## hexagonal intermetallic La₂Pd₃Ga₇ (space group No. 187), (101̄0) face
the study of adsorption in HSE06+D4 (starting from r²SCAN's structures) results
hydrogen adsorption energy E_ads at the HSE06-D4 level: -0.49 eV
ΔE_ads(CO) at the HSE06-D4 level: -0.94 eV
hydrogen adsorption energy minus CO adsorption energy from HSE06 with the D4 dispersion correction: 0.45 eV

## orthorhombic intermetallic VRh₆Zn₅ (space group No. 65), (010) face
the study of adsorption in HSE06+D4 (starting from r²SCAN's structures) results
hydrogen adsorption energy E_ads at the HSE06-D4 level: -0.74 eV
ΔE_ads(CO) at the HSE06-D4 level: -2.10 eV
hydrogen adsorption energy minus CO adsorption energy from HSE06 with the D4 dispersion correction: 1.36 eV

## TaRu4Al4 (space group Cmmm), (010) surface
the study of adsorption in HSE06+D4 (starting from r²SCAN's structures) results
hydrogen adsorption energy E_ads at the HSE06-D4 level: -0.23 eV
ΔE_ads(CO) at the HSE06-D4 level: -0.75 eV
hydrogen adsorption energy minus CO adsorption energy from HSE06 with the D4 dispersion correction: 0.52 eV

## hexagonal TaTiZrLiC₂S₂ (space group No. 186), (0001) face
the study of adsorption in HSE06+D4 (starting from r²SCAN's structures) results
hydrogen adsorption energy E_ads at the HSE06-D4 level: 0.34 eV

## monoclinic In₂ZnSiP₄ (space group No. 7), (010) face
the study of adsorption in HSE06+D4 (starting from r²SCAN+rVV10's structures) results
hydrogen adsorption energy E_ads at the HSE06-D4 level: 0.21 eV

## orthorhombic Cs₃VSe₄ (cesium vanadium selenide) (space group No. 62), (001) face, slab: large
the study of adsorption in HSE06+D4 (starting from r²SCAN+rVV10's structures) results
hydrogen adsorption energy E_ads at the HSE06-D4 level: 0.00 eV

## orthorhombic W₆AlGe (tungsten aluminum germanide) (space group No. 51), (001) face
the study of adsorption in HSE06+D4 (starting from r²SCAN's structures) results
hydrogen adsorption energy E_ads at the HSE06-D4 level: -0.69 eV

## orthorhombic ordered Mg₀.₈Zn₀.₂O (space group No. 71), (150) face
the study of adsorption in HSE06+D4 (starting from r²SCAN's structures) results
hydrogen adsorption energy E_ads at the HSE06-D4 level: 1.38 eV

## hexagonal TiMo₂In₂C₂ (titanium molybdenum indium carbide) (space group No. 194), (0001) face
the study of adsorption in HSE06+D4 (starting from r²SCAN's structures) results
hydrogen adsorption energy E_ads at the HSE06-D4 level: -0.04 eV

## monoclinic GaCuSi₂P₄ (space group No. 7), (010) face, slab: large
the study of adsorption in HSE06+D4 (starting from r²SCAN's structures) results
hydrogen adsorption energy E_ads at the HSE06-D4 level: -0.37 eV

## ScAg5 (space group P-62m), (0001) surface
the study of adsorption in HSE06+D4 (starting from r²SCAN's structures) results
hydrogen adsorption energy E_ads at the HSE06-D4 level: -0.42 eV
ΔE_ads(CO) at the HSE06-D4 level: -1.00 eV
hydrogen adsorption energy minus CO adsorption energy from HSE06 with the D4 dispersion correction: 0.58 eV

## CuAlGe2P4 (space group Pc), (010) surface, slab: large
the study of adsorption in HSE06+D4 (starting from r²SCAN's structures) results
hydrogen adsorption energy E_ads at the HSE06-D4 level: -0.54 eV